Relaxed structures from a DFT study of interstitial K in Mg3CdTe4 (P-43m)

They can include metastable forms and reference structures, such as a clean host or a free molecule. Learned potentials proposed many of the starting structures, and made any amorphous part.

A periodic cell (Cd6KMg18Te24, charge +1), relaxed in r2SCAN+rVV10:
49
Lattice="6.4584 -6.4584 6.4584 6.4584 -6.4584 -6.4584 6.4584 12.9167 0" pbc="T T T"
Te 8.073 -4.827 -4.843
Te 11.308 -1.611 -4.838
Te 8.079 1.649 -4.802
Te 11.289 4.849 -4.78
Mg 6.407 -3.269 -3.254
Mg 9.716 0.033 -3.259
Mg 12.874 3.203 -3.215
Mg 6.461 3.256 -3.22
Mg 9.675 6.464 -3.201
Mg 9.497 -6.614 -3.062
Mg 13.088 -3.052 -3.059
Te 8.209 -1.76 -1.761
Te 11.275 -11.235 -1.604
Te 11.272 -4.811 -1.624
Te 4.814 1.645 -1.646
Te 11.253 1.629 -1.606
Te 8.081 4.835 -1.627
Te 11.263 8.103 -1.614
Te 14.641 -1.506 -1.486
Te 14.425 4.73 -1.491
Cd 6.623 -0.169 -0.197
Mg 3.063 3.417 -0.158
Mg 9.702 -3.248 0.05
Cd 19.338 -0.011 -0.013
Mg 9.689 3.272 -0.009
Cd 6.479 6.5 -0.019
Mg 9.643 9.687 -0.012
Cd 12.877 -6.425 0.057
Mg 16.175 -3.223 0.07
Cd 12.878 0.061 0.082
Mg 16.137 3.207 0.076
Cd 12.843 6.491 0.071
Te 4.79 -1.633 1.612
K 4.849 1.608 1.6
Te 8.094 1.657 1.607
Te 11.262 -8.073 1.664
Te 8.075 -4.812 1.652
Te 11.265 -1.629 1.661
Te 14.529 1.655 1.711
Te 11.229 4.839 1.682
Te 8.078 8.115 1.652
Mg 9.651 -6.453 3.242
Mg 6.412 -3.232 3.208
Mg 9.709 0.06 3.212
Mg 12.884 3.261 3.26
Mg 9.692 6.526 3.25
Te 7.973 -1.499 4.719
Te 11.262 1.66 4.849
Te 14.53 4.839 4.832

A periodic cell (Cd6KMg18Te24, charge -1), relaxed in r2SCAN+rVV10:
49
Lattice="6.4584 -6.4584 6.4584 6.4584 -6.4584 -6.4584 6.4584 12.9167 0" pbc="T T T"
Cd 12.895 6.429 -6.338
Te 8.181 -4.849 -4.812
Te 8.117 1.592 -4.845
Te 11.263 4.781 -4.76
Mg 12.96 3.19 -3.257
Mg 6.565 -3.18 -3.209
Mg 9.725 -0.067 -3.249
Mg 9.658 6.454 -3.236
Mg 13.146 -3.121 -3.105
Mg 9.542 -6.581 -3.018
Te 4.618 1.956 -1.891
Te 11.276 -4.759 -1.715
Te 11.279 1.647 -1.691
Te 8.104 4.809 -1.651
Te 11.296 8.065 -1.714
Te 8.153 -1.543 -1.585
Te 14.627 -1.498 -1.492
Te 17.768 1.591 -1.518
Te 14.384 4.778 -1.477
Cd 5.161 -1.216 -1.257
Mg 3.254 -3.131 -0.131
Mg 3.109 3.385 -0.094
Mg 9.7 -9.667 0.01
Cd 12.839 -6.381 -0.042
Mg 16.174 -3.258 0.017
Mg 9.684 -3.186 -0.03
Cd 12.893 0.138 0.033
Mg 9.736 3.265 -0.021
Cd 6.505 6.393 0.059
Cd 12.823 6.548 0.072
K 5.364 1.062 1.134
Te 11.314 -8.078 1.592
Te 8.121 -4.831 1.611
Te 11.326 -1.593 1.571
Te 4.882 4.723 1.65
Te 8.126 8.093 1.576
Te 14.541 1.705 1.691
Te 11.235 4.889 1.658
Te 8.358 1.794 1.794
Te 4.565 -1.933 2.003
Mg 12.966 -3.185 3.141
Mg 9.769 -0.016 3.242
Mg 12.786 3.22 3.237
Mg 9.664 -6.52 3.283
Mg 6.491 -3.333 3.296
Mg 9.695 6.539 3.259
Te 8.002 -1.524 4.771
Te 14.358 4.827 4.804
Te 11.318 1.566 4.911

A periodic cell (Cd6KMg18Te24, atomic moments summing to 0.5 μB), relaxed in r2SCAN+rVV10 with forces of up to 0.12 eV/Å left:
49
Lattice="6.4584 -6.4584 6.4584 6.4584 -6.4584 -6.4584 6.4584 12.9167 0" pbc="T T T"
Cd 12.909 6.436 -6.408
Te 8.108 1.607 -4.851
Te 8.197 -4.875 -4.847
Te 11.3 -1.753 -4.795
Te 11.296 4.819 -4.764
Mg 6.601 -3.23 -3.264
Mg 9.685 -0.047 -3.258
Mg 12.92 3.184 -3.221
Mg 9.656 6.451 -3.226
Mg 9.567 -6.604 -3.069
Mg 13.175 -3.067 -3.059
Te 4.626 1.763 -1.86
Te 4.826 -4.79 -1.724
Te 11.281 -4.772 -1.72
Te 11.253 1.622 -1.659
Te 11.323 -11.26 -1.563
Te 8.086 -1.568 -1.61
Te 8.094 4.797 -1.638
Te 14.441 4.754 -1.506
Te 14.653 -1.471 -1.439
Cd 5.227 -1.139 -1.15
Mg 9.688 -3.18 -0.051
Mg 3.091 3.355 -0.131
Mg 9.574 9.587 -0.066
Cd 12.842 -6.394 -0.022
Mg 16.198 -3.24 0.041
Mg 9.747 3.28 -0.003
Cd 12.824 6.529 -0.003
Mg 9.704 -9.686 0.053
Cd 12.87 0.11 0.077
Cd 6.471 6.365 0.061
K 5.338 1.253 1.269
Te 8.069 -4.782 1.542
Te 11.321 -8.087 1.645
Te 11.295 -1.633 1.622
Te 14.539 1.691 1.702
Te 11.282 4.892 1.655
Te 8.075 8.025 1.665
Te 4.609 -1.865 1.751
Te 8.373 1.839 1.831
Mg 9.57 -6.482 3.122
Mg 6.468 -3.271 3.231
Mg 12.953 -3.228 3.173
Mg 9.783 0.027 3.264
Mg 12.837 3.239 3.255
Mg 9.735 6.507 3.283
Te 8.003 -1.522 4.745
Te 14.491 4.828 4.812
Te 11.344 1.6 4.925

A periodic cell (Cd6KMg18Te24, charge -1), relaxed in r2SCAN+rVV10 with forces of up to 0.19 eV/Å left:
49
Lattice="6.4584 -6.4584 6.4584 6.4584 -6.4584 -6.4584 6.4584 12.9167 0" pbc="T T T"
Cd 7.761 -7.738 -5.024
Te 11.265 -1.627 -4.813
Te 8.067 1.599 -4.837
Te 8.168 -4.598 -4.651
Te 11.065 4.658 -4.615
Mg 9.664 -6.487 -3.212
Mg 12.899 -3.207 -3.205
Mg 9.747 0.069 -3.235
Mg 13.055 3.251 -3.218
Mg 6.457 -3.118 -3.123
Mg 9.635 6.455 -3.124
Te 10.656 -10.657 -2.204
Te 4.749 1.71 -1.728
Te 11.278 -4.822 -1.614
Te 4.687 -4.662 -1.61
Te 14.548 -1.619 -1.614
Te 8.136 -1.506 -1.622
Te 11.356 1.662 -1.615
Te 8.014 4.781 -1.635
Te 7.862 -7.815 -1.462
Cd 6.51 0.225 -0.118
Cd 6.291 6.407 -0.131
Mg 9.474 -9.467 -0.014
Cd 12.886 -6.466 0.006
Mg 16.123 -3.253 0.01
Mg 9.674 -3.185 -0.031
Mg 3.066 -3.043 0.011
Cd 12.92 0.008 0.025
K 18.599 0.68 -0.005
Mg 3.211 3.26 0.011
Mg 9.722 3.275 -0.038
Cd 6.249 -6.204 0.145
Te 7.932 7.989 1.431
Te 4.909 -1.401 1.453
Te 11.267 -8.105 1.626
Te 11.254 -1.602 1.624
Te 14.592 1.625 1.625
Te 8.111 1.738 1.625
Te 8.068 -4.686 1.659
Te 11.217 4.869 1.661
Mg 6.397 -3.028 3.114
Mg 9.517 6.49 3.115
Mg 9.619 -6.454 3.168
Mg 12.896 -3.225 3.161
Mg 9.627 0.023 3.192
Mg 12.943 3.271 3.172
Te 7.922 -7.92 4.729
Te 11.222 1.681 4.727
Te 8.068 -1.609 4.823

A periodic cell (Cd6KMg18Te24, charge -1), relaxed in r2SCAN+rVV10:
49
Lattice="6.4584 -6.4584 6.4584 6.4584 -6.4584 -6.4584 6.4584 12.9167 0" pbc="T T T"
Cd 12.962 6.391 -6.341
Te 8.096 1.609 -4.797
Te 11.27 4.739 -4.803
Te 8.112 -4.84 -4.732
Mg 6.32 -3.111 -3.4
Mg 9.82 -6.609 -3.326
Mg 12.916 3.108 -3.27
Mg 9.629 6.413 -3.328
Mg 12.912 -3.241 -3.227
Mg 9.682 -0.085 -3.248
Mg 6.486 3.213 -3.197
Te 14.719 4.567 -1.853
Te 11.076 8.23 -1.935
Te 14.571 -1.66 -1.651
Te 11.217 1.587 -1.667
Te 11.22 -4.787 -1.631
Te 8.124 -1.742 -1.635
Te 4.891 1.632 -1.578
Te 8.148 4.769 -1.624
Te 17.793 1.527 -1.503
Te 8.132 11.207 -1.483
K 7.664 -5.334 -1.116
Cd 6.652 0.085 -0.055
Cd 12.973 0.067 -0.096
Cd 12.93 -6.382 -0.049
Mg 16.135 -3.259 0.005
Mg 3.185 3.18 -0.004
Mg 16.157 3.176 -0.004
Cd 6.444 6.362 -0.041
Mg 9.774 3.239 0.056
Mg 9.783 9.565 0.139
Mg 9.864 -3.094 0.193
Cd 5.269 -5.235 1.25
Te 11.212 -7.957 1.53
Te 4.986 -1.529 1.509
Te 14.51 1.644 1.613
Te 11.447 4.71 1.616
Te 4.805 4.756 1.611
Te 8.034 7.93 1.627
Te 11.442 -1.494 1.715
Te 8.17 1.653 1.694
Te 8.406 -4.647 1.932
Mg 6.351 -3.291 3.208
Mg 9.812 6.378 3.182
Mg 9.677 -0.038 3.302
Mg 12.95 3.206 3.317
Mg 9.72 -6.531 3.391
Te 8.028 -1.66 4.85
Te 11.275 1.594 4.865

A periodic cell (Cd6KMg18Te24, charge -1), relaxed in r2SCAN+rVV10:
49
Lattice="6.4584 -6.4584 6.4584 6.4584 -6.4584 -6.4584 6.4584 12.9167 0" pbc="T T T"
Cd 11.629 7.675 -5.119
Te 8.088 1.53 -4.803
Te 8.373 -4.599 -4.619
Te 11.05 4.501 -4.6
Mg 6.318 -3.311 -3.249
Mg 9.629 -0.126 -3.207
Mg 6.505 3.169 -3.204
Mg 9.706 6.511 -3.217
Mg 9.781 -6.382 -3.09
Mg 12.802 3.061 -3.077
Te 8.525 10.813 -2.034
Te 14.62 -1.712 -1.713
Te 14.622 4.702 -1.688
Te 11.411 -4.807 -1.553
Te 8.005 -1.721 -1.606
Te 4.862 1.586 -1.619
Te 8.084 4.832 -1.616
Te 11.207 1.436 -1.544
Te 11.478 7.837 -1.464
Cd 13.042 -6.556 -0.054
Mg 16.248 3.052 -0.089
Mg 9.667 -3.289 -0.013
Mg 16.106 -3.343 -0.006
Cd 12.915 -0.233 -0.039
Cd 6.467 -0.048 0.034
Mg 9.662 3.18 -0.028
Mg 3.312 3.251 -0.025
Cd 6.499 6.474 0.023
Mg 9.89 9.481 -0.029
Cd 13.097 6.209 0.139
K 7.471 11.884 0.708
Te 11.314 -8.066 1.49
Te 14.472 1.487 1.492
Te 8.106 1.585 1.641
Te 11.267 4.697 1.644
Te 4.874 4.848 1.631
Te 8.144 -4.882 1.657
Te 11.277 -1.76 1.66
Te 4.762 -1.621 1.652
Te 8.079 8.143 1.652
Mg 9.789 -6.497 3.179
Mg 6.415 -3.294 3.172
Mg 9.734 -0.043 3.2
Mg 12.937 3.085 3.154
Mg 6.472 3.205 3.19
Mg 9.731 6.465 3.172
Te 8.142 -1.718 4.728
Te 11.443 7.903 4.733
Te 11.293 1.581 4.818

A periodic cell (Cd12KMg36Te48, charge +1), relaxed in r2SCAN+rVV10:
97
Lattice="6.4584 12.9167 6.4584 6.4584 6.4584 -12.9167 -6.4584 12.9167 -6.4584" pbc="T T T"
Mg 3.056 19.217 -15.998
Te 4.793 14.586 -14.579
Te 4.817 21.019 -14.55
Te 1.522 17.637 -14.441
Cd 6.419 12.985 -12.922
Mg 3.239 16.113 -12.868
Cd -0.038 19.402 -12.861
Cd 6.465 19.378 -12.898
Mg 3.212 22.633 -12.923
Cd 6.417 25.898 -12.88
Te 4.851 11.266 -11.331
Te 1.624 14.524 -11.27
Te -1.665 17.735 -11.278
Te 4.823 17.748 -11.284
Te 1.64 21.026 -11.288
Te 4.82 24.202 -11.292
Te 8.095 27.496 -11.27
Mg 6.462 9.696 -9.701
Mg 3.298 12.926 -9.748
Mg 0.01 16.164 -9.716
Mg 6.469 16.151 -9.705
Mg 3.23 19.388 -9.696
Mg 6.453 22.611 -9.693
Mg 3.212 25.825 -9.701
Mg 9.675 25.834 -9.696
Mg 6.403 29.025 -9.694
Te 1.769 11.148 -8.244
Te 4.851 8.068 -8.128
Te 8.101 11.294 -8.13
Te -1.638 14.546 -8.137
Te 4.833 14.558 -8.117
Te 8.095 17.734 -8.112
Te 1.626 17.755 -8.113
Te 4.821 21.016 -8.107
Te 1.627 24.199 -8.106
Te 8.091 24.201 -8.107
Te 4.792 27.445 -8.091
Cd 0.19 12.734 -6.679
Mg -3.39 16.319 -6.635
Mg 3.299 9.647 -6.461
Cd 6.481 12.932 -6.486
Mg 9.681 16.143 -6.478
Mg 3.253 16.176 -6.502
Cd 0.01 19.429 -6.508
Cd 6.457 19.367 -6.496
Mg 3.225 22.609 -6.48
Mg 9.685 22.599 -6.49
Cd 6.455 25.827 -6.477
Te 1.622 8.126 -4.865
Te -1.645 11.272 -4.866
Te 4.842 11.296 -4.855
Te -4.842 14.542 -4.858
K -1.583 14.511 -4.885
Te 1.66 14.56 -4.861
Te -1.624 17.771 -4.857
Te 8.114 20.978 -4.868
Te 8.097 14.555 -4.836
Te 4.826 17.748 -4.845
Te 11.281 17.727 -4.84
Te 1.631 21.023 -4.841
Te 4.822 24.195 -4.843
Mg 3.233 6.516 -3.284
Mg 3.258 12.921 -3.251
Mg 6.461 16.152 -3.252
Mg 3.266 19.418 -3.27
Mg -0.022 22.616 -3.27
Mg 6.448 22.55 -3.316
Mg 3.21 25.816 -3.269
Mg -0.006 9.689 -3.249
Mg 6.46 9.704 -3.244
Mg 9.689 19.358 -3.25
Mg 0.165 16.321 -3.082
Te 1.524 4.938 -1.76
Te 4.806 8.122 -1.664
Te 1.61 11.319 -1.679
Te 4.826 14.562 -1.656
Te 8.094 17.739 -1.653
Te -1.641 21.021 -1.665
Te 4.838 21.032 -1.652
Te 1.621 24.196 -1.668
Te 1.738 17.865 -1.533
Mg 3.202 9.731 -0.052
Cd 6.453 12.915 -0.021
Mg 3.269 16.129 0.023
Mg 9.671 16.143 -0.014
Cd 6.466 19.376 -0.032
Mg 3.198 22.591 -0.042
Te 1.641 8.119 1.599
Te 4.804 11.291 1.599
Te 8.084 14.548 1.616
Te 1.633 14.563 1.63
Te 4.827 17.771 1.619
Mg 3.22 6.487 3.199
Mg 3.221 12.908 3.211
Mg 6.42 16.126 3.173
Te 4.816 14.548 4.796
Cd 6.428 12.891 6.416

A periodic cell (Cd12KMg36Te48, charge -1), relaxed in r2SCAN+rVV10:
97
Lattice="6.4584 12.9167 6.4584 6.4584 6.4584 -12.9167 -6.4584 12.9167 -6.4584" pbc="T T T"
Mg 3.062 19.253 -15.963
Te 4.745 27.43 -14.563
Te 4.766 14.537 -14.504
Te 1.456 17.71 -14.403
Mg 3.238 22.606 -12.964
Mg 3.21 9.733 -12.939
Mg 3.197 16.146 -12.898
Cd -0.108 19.491 -12.878
Cd 6.361 12.961 -12.842
Cd 6.394 25.907 -12.838
Te 4.813 11.257 -11.256
Te 1.625 14.536 -11.278
Te -1.692 17.802 -11.315
Te 4.84 17.756 -11.321
Te 1.654 21.035 -11.298
Te 4.782 24.188 -11.284
Mg 0.02 16.241 -9.774
Mg 6.487 9.659 -9.722
Mg 3.218 12.901 -9.664
Mg 6.486 16.172 -9.714
Mg 3.246 19.383 -9.717
Mg 0.008 22.608 -9.693
Mg 6.454 22.628 -9.698
Mg 3.191 25.829 -9.686
Mg 9.649 25.883 -9.72
Mg 6.432 29.057 -9.701
Mg 0.039 9.754 -9.638
Te -1.844 14.87 -8.364
Te 4.792 8.146 -8.133
Te 8.068 11.275 -8.103
Te 4.85 14.582 -8.139
Te 1.662 17.765 -8.119
Te 8.097 17.778 -8.11
Te 4.827 21.018 -8.124
Te 11.247 21.047 -8.112
Te 1.611 24.199 -8.085
Te 8.076 24.237 -8.118
Te 4.78 27.478 -8.11
Te 1.663 11.38 -8.025
Cd -1.305 11.697 -7.682
Mg -3.376 16.317 -6.604
Mg 3.205 9.745 -6.481
Cd 6.433 12.942 -6.465
Mg 3.299 16.198 -6.483
Mg 9.663 16.163 -6.471
Cd -0.009 19.354 -6.477
Cd 6.503 19.451 -6.465
Mg 3.217 22.588 -6.481
Cd 6.421 25.859 -6.478
Cd 12.841 19.412 -6.442
K -1.148 14.05 -5.317
Te 1.617 8.124 -4.854
Te -4.758 14.531 -4.855
Te 4.883 17.802 -4.857
Te 4.824 24.174 -4.889
Te 4.841 11.284 -4.82
Te 8.077 14.568 -4.828
Te -1.614 17.666 -4.838
Te 11.241 17.749 -4.81
Te 1.607 21.001 -4.835
Te 8.11 21.064 -4.819
Te 1.881 14.731 -4.696
Te -1.899 11.017 -4.499
Mg 3.188 6.493 -3.256
Mg -3.236 19.314 -3.26
Mg 3.245 19.376 -3.261
Mg -0.124 22.555 -3.288
Mg 0 9.629 -3.159
Mg 3.287 12.948 -3.214
Mg 6.447 16.176 -3.233
Mg 9.655 19.389 -3.22
Mg 0.207 16.27 -3.134
Mg 3.224 25.72 -3.147
Te 1.479 4.966 -1.688
Te 4.822 8.085 -1.654
Te 1.645 11.299 -1.661
Te -1.616 14.575 -1.725
Te 4.834 20.966 -1.667
Te 1.392 24.176 -1.675
Te 4.854 14.586 -1.604
Te 8.088 17.745 -1.625
Te 1.674 17.883 -1.514
Cd -0.001 12.94 -0.051
Mg 3.219 22.706 -0.142
Mg 3.21 9.685 -0.039
Cd 6.471 12.95 0.019
Mg 9.655 16.132 0.019
Mg 3.246 16.172 0.011
Cd 6.439 19.371 0
Te 1.654 8.088 1.632
Te 4.777 11.296 1.582
Te 1.617 14.575 1.61
Te 1.621 21.072 1.599
Te 8.107 14.512 1.665
Te 4.811 17.763 1.655
Mg 3.222 12.939 3.2
Mg 6.453 16.133 3.194

A periodic cell (Cd12KMg36Te48, atomic moments summing to 0.5 μB), relaxed in r2SCAN+rVV10:
97
Lattice="6.4584 12.9167 6.4584 6.4584 6.4584 -12.9167 -6.4584 12.9167 -6.4584" pbc="T T T"
Mg 3.216 12.932 -16.147
Mg 3.075 19.252 -16.008
Te 4.779 27.455 -14.566
Te 4.785 14.579 -14.55
Te 1.504 17.704 -14.428
Mg 3.237 22.582 -12.968
Mg 3.253 9.719 -12.943
Cd 6.381 12.985 -12.875
Mg 3.223 16.149 -12.887
Cd -0.084 19.453 -12.868
Cd 6.363 25.878 -12.845
Te 4.826 11.28 -11.268
Te 1.631 14.528 -11.294
Te -1.671 17.756 -11.288
Te 4.85 17.752 -11.306
Te 1.656 21.018 -11.296
Te 4.782 24.164 -11.281
Te 8.03 27.462 -11.241
Mg 3.242 6.466 -9.689
Mg 0.091 9.702 -9.708
Mg 6.489 9.679 -9.713
Mg 3.23 12.927 -9.677
Mg 0.024 16.176 -9.74
Mg 6.49 16.158 -9.707
Mg 3.237 19.365 -9.707
Mg 0.015 22.608 -9.701
Mg 6.463 22.608 -9.702
Mg 3.198 25.816 -9.69
Mg 6.413 29.062 -9.669
Te -1.81 14.682 -8.305
Te 4.818 8.136 -8.117
Te 1.658 11.337 -8.065
Te 8.092 11.276 -8.105
Te 4.85 14.578 -8.124
Te 1.652 17.736 -8.113
Te 8.113 17.761 -8.114
Te 4.832 21.007 -8.126
Te 1.629 24.187 -8.082
Te 8.09 24.205 -8.111
Te 4.785 27.457 -8.102
Cd -1.141 11.815 -7.561
Mg -3.374 16.294 -6.6
Mg 3.224 9.726 -6.464
Cd 6.451 12.935 -6.468
Mg 3.315 16.21 -6.46
Mg 9.673 16.157 -6.468
Cd -0.005 19.361 -6.487
Cd 6.512 19.43 -6.487
Cd 12.9 19.381 -6.472
Mg 3.231 22.575 -6.477
Cd 6.441 25.837 -6.484
K -1.192 14.209 -5.164
Te 1.631 8.112 -4.857
Te -4.765 14.535 -4.854
Te 8.155 21.026 -4.853
Te 4.843 24.168 -4.857
Te 4.843 11.289 -4.825
Te 8.094 14.558 -4.827
Te -1.607 17.671 -4.837
Te 11.28 17.745 -4.829
Te 4.906 17.813 -4.84
Te 1.622 20.995 -4.838
Te -1.843 11.077 -4.711
Te 1.879 14.73 -4.697
Mg 3.217 6.494 -3.259
Mg -3.222 19.331 -3.259
Mg 3.275 19.402 -3.259
Mg -0.062 22.57 -3.274
Mg 3.154 25.773 -3.312
Mg 0.012 9.661 -3.225
Mg 3.286 12.952 -3.212
Mg 6.465 16.164 -3.236
Mg 0.247 16.304 -3.1
Te 1.51 4.951 -1.699
Te 4.827 8.095 -1.655
Te 1.636 11.296 -1.671
Te -1.603 14.561 -1.725
Te 4.856 21.035 -1.66
Te 1.546 24.173 -1.674
Te 4.861 14.584 -1.609
Te 8.104 17.756 -1.644
Te 1.719 17.916 -1.491
Mg 3.113 22.521 -0.063
Mg 3.214 9.692 -0.038
Cd 0.009 12.93 -0.036
Cd 6.45 12.915 -0.011
Mg 9.671 16.149 -0.009
Mg 3.262 16.163 0.015
Cd 6.454 19.378 -0.021
Te 1.661 8.091 1.627
Te 4.799 11.28 1.602
Te 1.637 14.566 1.61
Te 8.063 14.558 1.599
Te 4.827 17.778 1.641
Mg 3.234 12.93 3.203
Mg 6.444 16.147 3.194
Te 4.825 14.566 4.803

A periodic cell (Cd6KMg18Te24, charge -1), relaxed in r2SCAN+rVV10:
49
Lattice="6.4584 -6.4584 6.4584 6.4584 -6.4584 -6.4584 6.4584 12.9167 0" pbc="T T T"
Te 11.395 4.758 -4.996
Te 8.062 -4.823 -4.858
Te 11.158 -1.549 -4.893
Mg 9.796 6.34 -3.479
Mg 9.689 -6.4 -3.252
Mg 6.4 -3.217 -3.307
Mg 9.677 0.047 -3.247
Mg 12.857 3.308 -3.133
Te 8.22 4.614 -2.038
Te 11.269 -4.77 -1.664
Te 8.041 -1.633 -1.72
Te 4.74 1.654 -1.716
Te 11.178 8.143 -1.709
Te 8.104 -7.995 -1.63
Te 14.46 -1.57 -1.586
Te 11.22 1.689 -1.581
K 7.594 7.639 -1.167
Cd 6.483 0.097 -0.151
Cd 12.891 -6.483 -0.107
Cd 6.536 -6.248 -0.119
Mg 9.667 -3.161 -0.066
Mg 16.05 -3.223 -0.044
Cd 12.871 0.072 0.022
Mg 16.104 3.22 -0.045
Mg 3.207 3.263 -0.005
Mg 9.608 3.383 0.028
Mg 3.358 -3.016 0.096
Cd 7.667 5.286 1.185
Te 14.495 -4.895 1.546
Te 11.384 5.02 1.466
Te 11.246 -8.081 1.554
Te 8.102 -4.723 1.621
Te 11.21 -1.587 1.59
Te 4.951 -1.463 1.648
Te 8.032 1.644 1.566
Te 14.525 1.678 1.664
Te 8.276 8.469 1.867
Mg 9.646 -6.466 3.148
Mg 12.832 -3.287 3.057
Mg 6.389 3.327 3.144
Mg 12.723 3.344 3.08
Mg 9.607 6.404 3.131
Mg 6.386 -3.243 3.234
Mg 9.58 0.014 3.16
Te 11.033 1.794 4.608
Te 14.562 4.769 4.74
Te 8.057 -1.673 4.77
Te 11.239 8.04 4.805
Cd 6.524 -6.449 6.345

A periodic cell (Cd6KMg18Te24, charge +1), relaxed in HSE06:
49
Lattice="6.4584 -6.4584 6.4584 6.4584 -6.4584 -6.4584 6.4584 12.9167 0" pbc="T T T"
Te 8.053 -4.829 -4.843
Te 11.304 -1.593 -4.843
Te 8.08 1.648 -4.806
Te 11.291 4.849 -4.779
Mg 6.401 -3.265 -3.251
Mg 9.712 0.037 -3.253
Mg 12.875 3.204 -3.213
Mg 9.675 6.466 -3.203
Mg 9.501 -6.606 -3.066
Mg 13.075 -3.053 -3.063
Te 8.199 -1.755 -1.752
Te 4.815 1.642 -1.653
Te 11.277 -11.239 -1.601
Te 11.274 -4.816 -1.607
Te 11.256 1.628 -1.604
Te 8.082 4.837 -1.627
Te 11.265 8.099 -1.61
Te 14.632 -1.513 -1.497
Te 14.434 4.741 -1.499
Cd 6.625 -0.171 -0.196
Mg 3.064 3.408 -0.15
Cd 19.334 -0.016 -0.017
Mg 9.691 3.273 -0.006
Cd 6.484 6.503 -0.024
Mg 9.641 9.685 -0.013
Cd 12.884 -6.429 0.059
Mg 9.699 -3.245 0.055
Mg 16.175 -3.219 0.067
Cd 12.884 0.061 0.077
Mg 16.135 3.207 0.073
Cd 12.846 6.486 0.068
Te 4.793 -1.637 1.609
K 4.851 1.608 1.604
Te 8.099 1.654 1.61
Te 11.264 -8.072 1.658
Te 8.07 -4.813 1.651
Te 11.267 -1.622 1.658
Te 14.529 1.654 1.706
Te 11.235 4.842 1.682
Te 8.076 8.112 1.653
Mg 9.65 -6.455 3.238
Mg 6.413 -3.232 3.211
Mg 12.92 -3.201 3.236
Mg 9.71 0.058 3.216
Mg 12.886 3.26 3.259
Mg 9.693 6.525 3.25
Te 7.979 -1.508 4.728
Te 14.529 4.842 4.833
Te 11.264 1.66 4.851

A periodic cell (Cd6KMg18Te24, net moment 1 μB), relaxed in HSE06:
49
Lattice="6.4584 -6.4584 6.4584 6.4584 -6.4584 -6.4584 6.4584 12.9167 0" pbc="T T T"
Cd 12.909 6.435 -6.413
Te 8.106 1.609 -4.851
Te 8.175 -4.87 -4.846
Te 11.298 -1.733 -4.798
Te 11.304 4.819 -4.768
Mg 6.579 -3.231 -3.263
Mg 9.685 -0.035 -3.254
Mg 12.919 3.183 -3.218
Mg 9.656 6.445 -3.231
Mg 9.564 -6.592 -3.076
Mg 13.165 -3.071 -3.064
Te 4.63 1.766 -1.853
Te 4.822 -4.808 -1.712
Te 11.281 -4.777 -1.705
Te 11.257 1.621 -1.652
Te 11.328 -11.268 -1.565
Te 8.095 -1.58 -1.618
Te 8.094 4.797 -1.641
Te 14.448 4.759 -1.512
Te 14.647 -1.48 -1.446
Cd 5.261 -1.121 -1.136
Mg 3.091 3.354 -0.123
Mg 9.574 9.589 -0.058
Mg 9.701 -9.697 0.047
Cd 12.852 -6.394 -0.025
Mg 9.688 -3.182 -0.04
Mg 16.198 -3.24 0.043
Mg 9.745 3.28 0.002
Cd 12.833 6.521 -0.002
Cd 12.872 0.106 0.072
Cd 6.471 6.365 0.051
K 5.339 1.262 1.276
Te 8.064 -4.789 1.546
Te 11.318 -8.085 1.624
Te 11.296 -1.624 1.62
Te 14.536 1.683 1.698
Te 11.289 4.895 1.658
Te 8.065 8.017 1.662
Te 4.614 -1.855 1.752
Te 8.367 1.837 1.828
Mg 9.576 -6.482 3.125
Mg 6.468 -3.268 3.226
Mg 12.949 -3.227 3.173
Mg 9.778 0.032 3.263
Mg 12.842 3.237 3.253
Mg 9.733 6.503 3.283
Te 8.005 -1.527 4.75
Te 14.486 4.83 4.813
Te 11.345 1.603 4.924

A periodic cell (Cd6KMg18Te24, charge -1), relaxed in HSE06:
49
Lattice="6.4584 -6.4584 6.4584 6.4584 -6.4584 -6.4584 6.4584 12.9167 0" pbc="T T T"
Cd 12.899 6.43 -6.347
Te 8.179 -4.853 -4.811
Te 8.114 1.599 -4.845
Te 11.267 4.786 -4.762
Mg 9.724 -0.06 -3.251
Mg 12.96 3.189 -3.257
Mg 6.558 -3.189 -3.215
Mg 9.662 6.454 -3.232
Mg 13.144 -3.115 -3.105
Mg 9.545 -6.58 -3.012
Te 4.598 1.962 -1.906
Te 11.281 -4.758 -1.712
Te 11.283 1.65 -1.686
Te 11.297 8.066 -1.706
Te 8.162 -1.566 -1.605
Te 8.103 4.813 -1.649
Te 14.632 -1.5 -1.493
Te 17.76 1.591 -1.523
Te 14.388 4.773 -1.482
Cd 5.174 -1.218 -1.254
Mg 3.252 -3.136 -0.129
Mg 3.103 3.384 -0.091
Mg 9.699 -9.669 0.01
Cd 12.84 -6.384 -0.04
Mg 16.178 -3.254 0.017
Mg 9.683 -3.192 -0.026
Cd 12.898 0.13 0.03
Mg 9.736 3.268 -0.021
Cd 6.372 -6.373 0.071
Cd 6.507 6.4 0.059
K 5.354 1.077 1.14
Te 11.313 -8.081 1.595
Te 8.117 -4.83 1.617
Te 11.32 -1.591 1.57
Te 4.881 4.729 1.648
Te 8.132 8.098 1.582
Te 14.544 1.7 1.687
Te 11.238 4.883 1.658
Te 8.363 1.807 1.802
Te 4.555 -1.939 2.007
Mg 12.96 -3.178 3.14
Mg 9.766 -0.012 3.244
Mg 12.791 3.218 3.237
Mg 9.659 -6.528 3.279
Mg 6.487 -3.331 3.301
Mg 9.698 6.534 3.255
Te 8.003 -1.525 4.772
Te 14.366 4.82 4.807
Te 11.316 1.57 4.908
